With HSE06, we obtain for V_O–2H complex near the interface of m-HfO2(001) on a-SiO2 (defect depth 5.9 Å from interface 1, host m-HfO2) (remark: one site in one model; the passivant doesn't stay bonded at the defect; not checked against measurements) a binding energy (positive if bound) relative to 2 separate atoms of interstitial H 4.7 Å into the monoclinic HfO2 (Fermi level at the VBM of monoclinic HfO2) of -0.31 eV.